DFT results

AlN with 8.33% cation-site Gd doping in the layered-hexagonal (h-BN-type) phase, layers held planar, stress-free, Al44Gd4N48 SQS supercell, one configuration | LDA (remark: the same calculation in HSE06 missed its lab check; 4f levels left out) | calculated energy gap (counting any defect levels) 2.65 eV
reaction H2* → 2 H* on Al/Ni-terminated NiAl(110) precovered with 8.5 Cl per nm², supercell area of 0.94 nm² | RPBE//rev-vdW-DF2 | activation energy from the adsorbed reactant 0.95 eV | reverse activation barrier from the separately adsorbed products 0.17 eV | E_TS − E(gas-phase reactant) 0.96 eV | transition-state energy relative to that on the clean surface, both referenced to the gas phase 0.57 eV
amorphous Al2O3 with 7.2 OH per nm², reaction C5H9O2* + H* → tBuCOOH at a full inhibitor layer of pivalic acid (bound by tBuCOOH + OH* → C5H9O2* + H2O; 3.6 per nm²), 1.11 nm² cell | transition-state theory on ωB97M-V//r2SCAN+rVV10 (remark: r2SCAN+rVV10 missed its lab check on layers' densities and losses; one patch of a glass that a learned potential made; the loss may only thin the layer; the slab has a lower form) | log₁₀ of the net reaction rate per surface site (s⁻¹) at 150 °C, side reactions ignored -0.4 | log₁₀ of the net reaction rate per surface site (s⁻¹) at 250 °C, side reactions ignored 3.3 | log₁₀ of the net reaction rate per surface site (s⁻¹) at 350 °C, side reactions ignored 5.6 | log₁₀ of the net reaction rate per surface site (s⁻¹) at 450 °C, side reactions ignored 6.9
amorphous In-Zn mixed oxide with a molar In-to-Zn ratio of 1:5, Zn atom (with a share of the trapped electrons; neighbours O at 1.89, 1.92 and 2.05 Å; nearest metal Zn at 2.77 Å; 2.34 Å from the defect) at interstitial H (charge -1; as a hydroxyl; nearest metals Zn at 2.3 Å, Zn at 2.3 Å, In at 2.5 Å, Zn at 2.6 Å and Zn at 2.6 Å) | HSE06 ΔSCF on r2SCAN geometries (remark: not checked against measurements; a learned potential made the glass; it may ionize in a larger cell; metals trap two of the electrons, and in HSE06 such forms are almost never as stable as charge +1; includes a lasting rearrangement of the glass; without the cell's charged background, about 0.2 eV higher per unit of positive charge) | core-electron binding energy shift ΔCEBE of Zn 2p from the Zn mean in the defect-free film -0.62 eV
gas-phase reaction Zr(NEt2)(OMe)3 → ZrH(OMe)3 + EtN=CHMe | transition-state theory on ωB97M(2)//PBE0-D3(BJ) (remark: not checked against measurements; the saddle lies below the separated products) | log10 k∞ (s⁻¹) at 200 °C -5.1 | log10 k∞ (s⁻¹) at 300 °C -1.9 | log10 k∞ (s⁻¹) at 400 °C 0.3
gas-phase dissociative ionization e⁻ + ZrCl2(OMe) → ZrCl(OMe)⁺ + Cl + 2 e⁻ | r2SCAN-D4//ωB97X-D3(BJ) (remark: not checked against measurements) | thermodynamic threshold (T = 0 K) 11.80 eV
diamond cubic silicon in No. 227, Al_Si-C_i pair, charge -1, Cs symmetry, local vibrational mode: the 2nd highest of 3 | RPBE at r2SCAN's lattice | vibrational wavenumber in the harmonic approximation using a cell with 64 sites and a single k point 739 1/cm
the reaction Cu(CF3C(O)CC(CF3)O)(vtms)* → Cu(vtms)* + CF3C(O)CC(CF3)O* on Cu(111), vtms: vinyltrimethylsilane, SiC5H12 | harmonic transition-state theory on rev-vdW-DF2 (remark: this method missed its lab check on barriers; no saddle was found on the path) | log10 of the forward rate coefficient in s⁻¹ at 200 °C 11.3 | log10 of the forward rate coefficient in s⁻¹ at 300 °C 11.8 | log10 of the forward rate coefficient in s⁻¹ at 400 °C 12.2
gas-phase reaction NbI3 → NbI2 + I | a collision-limit estimate on PBE0-D3(BJ) (remark: not checked against measurements) | log10 k_∞ (s⁻¹), upper bound, 200 °C -15.3 | log10 k_∞ (s⁻¹), upper bound, 300 °C -9.8 | log10 k_∞ (s⁻¹), upper bound, 400 °C -5.9
tricarbonyl(2,3-dimethylbutadiene)ruthenium adsorbed on β-Si3N4(0001) with 6.0 F and 6.0 NH per nm², undissociated, 0.67 molecules/nm² | rev-vdW-DF2//r2SCAN+rVV10 (remark: not checked against measurements) | E_ads (negative for stable adsorption) -0.50 eV
surface step SiH(ads) → H(ads) + Si(ads) on TaSi2(10-12) with Si termination | optB88-vdW//rev-vdW-DF2 (remark: the same calculation in rev-vdW-DF2 missed its lab check) | activation energy from the adsorbed reactant 0.54 eV
amorphous SiO2 surface carrying 4.1 × 10¹⁴ OH/cm², band of the bend of OH bonded to Si (mixed with the Si-O stretch of OH bonded to Si; motion of the slab's own bonds; the higher in wavenumber of 2 such; one mode per cell) at the reacting site before the step O-H* + SiPh(OMe)3 → O-SiPh(OMe)2* + MeOH, 1.5 nm² surface cell | rev-vdW-DF2 (remark: such values missed their lab check in r2SCAN+rVV10; one small patch, and a learned potential made the glass; less sure, as it couples to atoms that were held) | ω_harm 852 1/cm